Computed values

With r2SCAN+rVV10, we obtain for the reaction O-[C3H9Si]* + HfCl4 → O-HfCl3* + [C3H9Si]Cl at a full inhibitor layer of (dimethylamino)trimethylsilane (bound by SiMe3(NMe2) + H* → SiC3H9* + C2H7N; 2.7 per nm²), less one molecule per cell, on a-WO3 with 4.1 OH/nm² (W native oxide model) (simulation cell cross-section 1.46 nm²) (remark: one patch of a glass that a learned potential made) a reacting Si-Cl distance at the transition state of 2.76 Å, a reacting Hf-O distance at the transition state of 2.58 Å, a reacting Si-O distance at the transition state of 2.29 Å and a reacting Hf-Cl distance at the transition state of 2.41 Å.

With DFT (LDA), we obtain for a rutile cell of 8 TiO2 formula units in which 1 Ga and 1 Sb occupy Ti sites (zero-stress geometry, most favorable configuration found, SG Imm2, directions from the ideal rutile cell, a ≤ b) (remark: the same calculation in PBEsol on the r2SCAN+rVV10 structure missed its lab check) an electronic dielectric constant along a of 6.34, a high-frequency dielectric constant along b of 6.34 and an ε^∞_cc of 7.41.

With harmonic transition-state theory on rev-vdW-DF2, we obtain for OSiO* dissociation to SiO* + O* over the Ru/Si-terminated CsCl-type RuSi(110) slab (remark: this method missed its lab check on barriers; the surface itself rearranges; a pose that displaces a surface atom is lower) a log10 of the forward rate coefficient in s⁻¹ at 200 °C of 1.4, a log10 of the forward rate coefficient in s⁻¹ at 300 °C of 3.5 and a log10 of the forward rate coefficient in s⁻¹ at 400 °C of 4.9.

With rev-vdW-DF2, we obtain for the band of the Si-H stretch of SiH bonded to three Si (one mode per cell) at the reacting site before the step Si-H* + BCl3 → Si-BCl2* + HCl on hydrogen-terminated silicon (100)-(2×1) with one hydrogen atom at each end of every dimer (supercell cross-section 1.2 nm²) (remark: not checked against measurements) an I_IR per cell (E ⊥ surface) of 17 km/mol.

With HSE06 on r2SCAN geometries, we obtain for an O atom (bonded to 1 In, 2 Ga and 1 Zn; 3.04 Å from the defect) at interstitial H (charge +1; as a hydroxyl; nearest metals Ga at 2.4 Å, Ga at 2.4 Å, Zn at 2.4 Å, Ga at 2.7 Å and Zn at 2.9 Å) in amorphous In-Ga-Zn-O (In:Ga:Zn = 1:2:1) (remark: such values missed their lab check; a learned potential made the glass) a ¹⁷O quadrupolar coupling constant C_Q of -1.86 MHz.

Calculations on adsorbed BH2Cl on Co(0001) with rev-vdW-DF2 yield a ΔZPE of adsorption of 0.01 eV, a net Bader charge of the adsorbate of -0.44 e, an adsorption-induced work function shift Δφ for a surface area of 0.85 nm² per adsorbate of -0.20 eV and a highest harmonic wavenumber of the adsorbate of 1915 1/cm.

Calculations on gaseous MoCl2(OEt)⁺ (triplet, cation of: dichloro(ethoxo)molybdenum) with ωB97M-V//ωB97X-D3(BJ) (remark: the singlet is spin-contaminated, so the true gap is probably about twice this) yield a S–T gap E_singlet − E_triplet (without ZPVE) of 0.24 eV.

Calculations on an ordered monolayer of the sulfonic acid C10H5F17O3S (R-SO3H → RSO3* + H*, R = 1H,1H,2H,2H-perfluorodecyl, H* on a surface anion) on pristine (-111) facet of monoclinic-phase HfO2 (2.29 molecules/nm², 1 per cell) with BEEF-vdW on rev-vdW-DF2 geometries (remark: this kind of calculation missed its lab check; such changes were mostly too negative) yield a WF shift vs. uncoated substrate (flat-band vacuum-level step) of -0.26 eV.

With transition-state theory with Eckart tunneling on ωB97M-V//ωB97X-D3(BJ), we obtain for the gas-phase abstraction Pt(CH3)3Cp + H → Pt(CH2)(CH3)2Cp + H2 (remark: not checked against measurements) a log10 of the reaction efficiency k/k_coll at 100 °C in the high-pressure limit of -6.6, a log10 of the reaction efficiency k/k_coll at 200 °C in the high-pressure limit of -5.8, a log10 of the reaction efficiency k/k_coll at 300 °C in the high-pressure limit of -5.3 and a log10 of the reaction efficiency k/k_coll at 400 °C in the high-pressure limit of -4.9.

With r2SCAN on HSE06 geometries, we obtain for the V_Al-C_Al associate in alpha-aluminum oxide (charge +1, spin 3/2, about C1 symmetry, nucleus: C with 3 O at 1.28 to 1.29 Å, part of the defect, 6.51 Å from the atom with the most spin) (remark: a state with opposed spins is lower; the ground state is unsure) a local spin population from Voronoi analysis of -0.001 electrons.

Calculations on the V_In-Sn_In associate in InGaZnO4 (IGZO) in P2/m, #10 (cation-ordered structure, lowest-energy configuration for each charge state) with DFT (r2SCAN) (remark: not checked against measurements) yield a lowest principal value of the force dipole tensor at defect charge q = -2, Fermi level at the top of the valence band (positive when it dilates the crystal) of -5.4 eV, an intermediate principal component of the defect elastic dipole in charge state -2, Fermi energy at the valence-band maximum, positive for a defect that expands the host of -2.8 eV and a largest principal elastic dipole component, q = -2, Fermi level referenced to and set at the VBM (positive sign for lattice dilation) of -0.9 eV.

With DFT (r2SCAN), we obtain for antiperovskite Ti3InC in Pm-3m (r2SCAN structure) a mean Fermi velocity v_F of 2.79 ×10⁵ m/s.

With PBE0-D3(BJ)//ωB97X-D3(BJ), we obtain for the reaction TiF2(OH)2(g) → TiF(OH)2(g) + F(g) (remark: not checked against measurements) a BDE at 0 K of 5.64 eV.

Calculations on gaseous Ta(OH) (name: hydroxotantalum) with ωB97M-V without VV10//ωB97X-D3(BJ) (remark: not checked against measurements) yield a static isotropic electronic polarizability α_iso of 12.4 Å^3.

With DD-PBE0 on r2SCAN geometries, we obtain for amorphous LaAlO3 with one added Zn atom (in the 0 charge state, mean over the most stable site of each cell) (remark: not checked against measurements; a learned potential made the glass) a solution energy (atomic Zn reference) of 0.61 eV.

With hybrid DFT (HSE06), we obtain for interstitial H in amorphous In-Ga-Zn oxide (In:Ga:Zn = 4:2:3) (remark: a learned potential made the glass; probably too shallow; leaves out levels buried in the valence band) a σ of the occupied KS level of H over sites, charge -1 of 0.23 eV.

With CCSD(T)//ωB97X-D3(BJ), we obtain for the electron-induced loss of a singly charged chlorine cation from gas-phase CFCl2I leaving neutral CFClI and 2 free electrons a thermodynamic threshold energy at 0 K of 16.04 eV.

Calculations on a shorted capacitor of polar (Pca21) Hf0.5Zr0.5O2 (001) between Mo(110) electrodes (8 cation planes thick, ordered alloy, bcc Mo strained to fit the film, abrupt single-domain model, polarization counted from cubic fluorite, with 1/2 O removed and 1/2 N added for each outermost cation at its top interface, polarized toward the top interface) with LDA on r2SCAN+rVV10 geometries (remark: not checked against measurements; includes any change in the interface's reconstruction) yield an energy change from the stoichiometric interface (relative to O2 and N2 at 0 K, uncorrected) of 1.91 eV per O replaced.

With TASK, we obtain for an O vacancy near the interface of amorphous Al2O3 on amorphous InGa3Zn2O8 (1.6 Å into the amorphous InGa3Zn2O8 from interface 2, at a site bonded to 1 Ga + 2 Zn) (remark: one site in one model; one charge is only metastable; the glass itself may hold the carrier; includes a wider rearrangement of the stack; a lower structure may be missing; the same calculation in HSE06 missed its lab check) a Fermi level above the amorphous InGa3Zn2O8 VBM at which charge states +2 and +1 have equal formation energy of 3.70 eV.

With ωB97M-V//ωB97X-D3(BJ), we obtain for the gas-phase dissociation NiF(dmap)⁺ → Ni(dmap) + F⁺ (dmap: 1-dimethylamino-2-propoxo) (remark: not checked against measurements) a fragmentation energy at 0 K of 14.25 eV.

With LAK, we obtain for In4PbBi3 in I4/mcm, #140 (DFT-r2SCAN optimised crystal structure) (remark: without dispersion, so weakly bound layers or chains may lie too far apart) a resistivity–mean free path product for transport along a, constant-λ approximation of 17.8 ×10⁻¹⁶ Ω m², a ρ₀λ product along c (constant mean free path approximation) of 58.1 ×10⁻¹⁶ Ω m² and a ρλ product (constant mean free path, from the direction-averaged conductivity) of 23.2 ×10⁻¹⁶ Ω m².

Calculations on gaseous Ir(acac)3 (from the crystal with space group P21/c, 4 formula units per primitive cell, hypothetical packing copied from the Cr analogue) with rev-vdW-DF2 yield a μ of 0.02 D, a lowest harmonic wavenumber of 32 1/cm and an average Ir-O bond distance of 2.017 Å.

Calculations on the Cu_i-C_O associate in α-quartz silicon dioxide in P3221, #154 (charge -1, C1 symmetry, atom: the defect's C, with 3 Si as neighbours) with HSE06 at r2SCAN's lattice yield a largest wavenumber from the one-atom partial Hessian (rest of the lattice frozen) of 1057 1/cm.

With transition-state theory on CCSD(T)//PBE0-D3(BJ), we obtain for the gas-phase reaction SiH3(NSi2H6) + H2O → SiH2(NSi2H6)(OH) + H2 (NSi2H6: disilylamido) (remark: not checked against measurements; the barrier from the reactants' complex may be much higher) a log10 of the rate per molecule in s⁻¹ at a co-reactant partial pressure of 100 Pa and 200 °C of -13.3, a log10 of the rate per molecule in s⁻¹ at a co-reactant partial pressure of 100 Pa and 300 °C of -10.6 and a log10 of the rate per molecule in s⁻¹ at a co-reactant partial pressure of 100 Pa and 400 °C of -8.6.